When Zn substituting for C in 4H-silicon carbide (P63mc, hexagonal) (4H phase, 1×10²⁰ defects/cm³ on C h sites, +1 charge state, spin moment 3 μB each, excluding scattering by free carriers) is calculated with HSE06 (partly with r2SCAN force constants) + T-matrix and Boltzmann transport (remark: the same calculation in r2SCAN missed its lab check on dopants that give free carriers; the defect's scattering is probably a little low; leaves out scattering by the defect's spin or reorientation; from a small supercell, whose images affect the defect strongly), the defect contribution to the mean phonon scattering rate at 2 THz is 0.86 ns⁻¹, the defect contribution to the mean phonon scattering rate at 3 THz is 13 ns⁻¹, the defect contribution to the mean phonon scattering rate at 4 THz is 630 ns⁻¹, the defect contribution to the mean phonon scattering rate at 6 THz is 54 ns⁻¹, the defect contribution to the mean phonon scattering rate at 8 THz is 110 ns⁻¹ and the defect contribution to the mean phonon scattering rate at 12 THz is 120 ns⁻¹.

We ran HSE06 (partly with r2SCAN force constants) + T-matrix and Boltzmann transport on C substituting for O in m-hafnia (C relaxed away from the three-coordinate oxygen site, resembling a vacancy–interstitial complex, +4 charge state, 1×10²⁰ defects per cm³, electron–phonon scattering not included) (remark: the same calculation in r2SCAN missed its lab check on dopants that give free carriers; the defect's scattering is probably a little low; the host's anharmonic force constants fit less well than usual) and found that its defect contribution to the mean phonon scattering rate at 1.5 THz is 17 ns⁻¹, its defect contribution to the mean phonon scattering rate at 2 THz is 60 ns⁻¹, its defect contribution to the mean phonon scattering rate at 3 THz is 120 ns⁻¹, its defect contribution to the mean phonon scattering rate at 4 THz is 130 ns⁻¹, its defect contribution to the mean phonon scattering rate at 6 THz is 160 ns⁻¹ and its defect contribution to the mean phonon scattering rate at 8 THz is 170 ns⁻¹.

When Hf substituting for Ga in indium gallium zinc oxide (R3m, rhombohedral) (ordered approximant, net defect charge +1 e, 1×10²⁶ defects/m³, e-ph scattering omitted) is calculated with PBEsol (partly with r2SCAN force constants) + T-matrix and Boltzmann transport (remark: the same calculation in r2SCAN missed its lab check on dopants that give free carriers; the defect's scattering is probably a little low; the real, disordered material conducts heat much less well), the defect contribution to the mean phonon scattering rate at 0.5 THz is 0.021 ns⁻¹, the defect contribution to the mean phonon scattering rate at 1 THz is 0.39 ns⁻¹, the defect contribution to the mean phonon scattering rate at 1.5 THz is 2.7 ns⁻¹, the defect contribution to the mean phonon scattering rate at 2 THz is 14 ns⁻¹, the defect contribution to the mean phonon scattering rate at 3 THz is 46 ns⁻¹ and the defect contribution to the mean phonon scattering rate at 4 THz is 38 ns⁻¹.

We ran PBEsol (partly with r2SCAN force constants) + T-matrix and Boltzmann transport on Fe substituting for In in ZB indium arsenide (charge q = 0, 2S = 5, n_def = 1×10²⁰ cm⁻³) (remark: the same calculation in r2SCAN missed its lab check; leaves out scattering by the defect's spin or reorientation; the host's gap nearly or wholly closes in this functional) and found that its defect contribution to the mean phonon scattering rate at 0.5 THz is 0.093 ns⁻¹, its defect contribution to the mean phonon scattering rate at 1 THz is 3.2 ns⁻¹, its defect contribution to the mean phonon scattering rate at 1.5 THz is 37 ns⁻¹ and its defect contribution to the mean phonon scattering rate at 2 THz is 52 ns⁻¹.

We ran r2SCAN + T-matrix and Boltzmann transport on the Ga vacancy in monoclinic gallium(III) oxide (1×10²⁰ defects per cm³ on octahedral gallium sites, each of charge -3, ignoring scattering by free electrons and holes) (remark: this method missed its lab check on dopants that give free carriers; the defect's scattering is probably a little low; a lower structure may have been missed; this charge state may not be the stable one) and found that its defect contribution to the mean phonon scattering rate at 1.5 THz is 6.8 ns⁻¹, its defect contribution to the mean phonon scattering rate at 2 THz is 26 ns⁻¹, its defect contribution to the mean phonon scattering rate at 3 THz is 120 ns⁻¹, its defect contribution to the mean phonon scattering rate at 4 THz is 130 ns⁻¹ and its defect contribution to the mean phonon scattering rate at 6 THz is 150 ns⁻¹.

We ran r2SCAN + T-matrix and Boltzmann transport on a W interstitial in zinc-blende Ge0.5Si0.5 (ordered approximant, 1×10²⁶ neutral defects/m³) (remark: this method missed its lab check; the real, disordered material conducts heat much less well) and found that its defect contribution to the mean phonon scattering rate at 0.5 THz is 0.072 ns⁻¹, its defect contribution to the mean phonon scattering rate at 1 THz is 1.4 ns⁻¹, its defect contribution to the mean phonon scattering rate at 1.5 THz is 9.2 ns⁻¹, its defect contribution to the mean phonon scattering rate at 2 THz is 44 ns⁻¹, its defect contribution to the mean phonon scattering rate at 3 THz is 150 ns⁻¹ and its defect contribution to the mean phonon scattering rate at 4 THz is 150 ns⁻¹.

We ran r2SCAN + T-matrix and Boltzmann transport on a Cu interstitial in rock-salt magnesium oxide (+1 charge state, 1 × 10²⁰ defects per cm³, excluding phonon scattering by free carriers) (remark: this method missed its lab check on dopants that give free carriers; the defect's scattering is probably a little low; rough, as an atom is too loosely held to be harmonic) and found that its defect contribution to the mean phonon scattering rate at 2 THz is 910 ns⁻¹, its defect contribution to the mean phonon scattering rate at 3 THz is 570 ns⁻¹, its defect contribution to the mean phonon scattering rate at 4 THz is 310 ns⁻¹, its defect contribution to the mean phonon scattering rate at 6 THz is 320 ns⁻¹, its defect contribution to the mean phonon scattering rate at 8 THz is 180 ns⁻¹ and its defect contribution to the mean phonon scattering rate at 12 THz is 280 ns⁻¹.

When C substituting for Ga in zinc-blende gallium antimonide (+1 charge state, 1 × 10²⁰ defects per cm³, excluding phonon scattering by free carriers) is calculated with r2SCAN + T-matrix and Boltzmann transport (remark: this method missed its lab check on dopants that give free carriers; the defect's scattering is probably a little low), the defect contribution to the mean phonon scattering rate at 0.5 THz is 0.026 ns⁻¹, the defect contribution to the mean phonon scattering rate at 1 THz is 0.74 ns⁻¹, the defect contribution to the mean phonon scattering rate at 1.5 THz is 18 ns⁻¹, the defect contribution to the mean phonon scattering rate at 2 THz is 65 ns⁻¹ and the defect contribution to the mean phonon scattering rate at 3 THz is 12 ns⁻¹.

We ran PBEsol (partly with r2SCAN force constants) + T-matrix and Boltzmann transport on a Cu interstitial in zinc-blende aluminum arsenide (F-43m, cubic) (+1 charge state, 1 × 10²⁰ defects per cm³, excluding phonon scattering by free carriers) (remark: the same calculation in r2SCAN missed its lab check on dopants that give free carriers; the defect's scattering is probably a little low) and found that its defect contribution to the mean phonon scattering rate at 0.5 THz is 0.022 ns⁻¹, its defect contribution to the mean phonon scattering rate at 1 THz is 0.85 ns⁻¹, its defect contribution to the mean phonon scattering rate at 1.5 THz is 74 ns⁻¹, its defect contribution to the mean phonon scattering rate at 2 THz is 58 ns⁻¹, its defect contribution to the mean phonon scattering rate at 3 THz is 64 ns⁻¹ and its defect contribution to the mean phonon scattering rate at 4 THz is 120 ns⁻¹.

We ran HSE06 (partly with r2SCAN force constants) + T-matrix and Boltzmann transport on Ga substituting for B in zinc-blende boron arsenide (charge q = 0, n_def = 1×10²⁰ cm⁻³) (remark: the same calculation in r2SCAN missed its lab check) and found that its defect contribution to the mean phonon scattering rate at 1.5 THz is 0.26 ns⁻¹, its defect contribution to the mean phonon scattering rate at 2 THz is 1.0 ns⁻¹, its defect contribution to the mean phonon scattering rate at 3 THz is 20 ns⁻¹, its defect contribution to the mean phonon scattering rate at 4 THz is 130 ns⁻¹, its defect contribution to the mean phonon scattering rate at 6 THz is 57 ns⁻¹ and its defect contribution to the mean phonon scattering rate at 8 THz is 29 ns⁻¹.

When C substituting for O in rutile tin dioxide (q = +4, C relaxed into a vacancy–C_i-like complex, phonon–electron scattering omitted, n_def = 1 × 10^20 cm^-3) is calculated with HSE06 (partly with r2SCAN force constants) + T-matrix and Boltzmann transport (remark: the same calculation in r2SCAN missed its lab check on dopants that give free carriers; the defect's scattering is probably a little low; rough, as a distortion around the defect is nearly unstable), the defect contribution to the mean phonon scattering rate at 1.5 THz is 36 ns⁻¹, the defect contribution to the mean phonon scattering rate at 2 THz is 220 ns⁻¹, the defect contribution to the mean phonon scattering rate at 3 THz is 230 ns⁻¹, the defect contribution to the mean phonon scattering rate at 4 THz is 170 ns⁻¹, the defect contribution to the mean phonon scattering rate at 6 THz is 200 ns⁻¹ and the defect contribution to the mean phonon scattering rate at 8 THz is 190 ns⁻¹.

When O on As's site in zinc-blende GaAs (F-43m) (neutral, 1 unpaired electron, O relaxed off the site, 1e20 defects/cm³) is calculated with r2SCAN + T-matrix and Boltzmann transport (remark: this method missed its lab check; leaves out scattering by the defect's spin or reorientation), the defect contribution to the mean phonon scattering rate at 0.5 THz is 0.10 ns⁻¹, the defect contribution to the mean phonon scattering rate at 1 THz is 2.6 ns⁻¹, the defect contribution to the mean phonon scattering rate at 1.5 THz is 39 ns⁻¹, the defect contribution to the mean phonon scattering rate at 2 THz is 63 ns⁻¹, the defect contribution to the mean phonon scattering rate at 3 THz is 65 ns⁻¹ and the defect contribution to the mean phonon scattering rate at 4 THz is 14 ns⁻¹.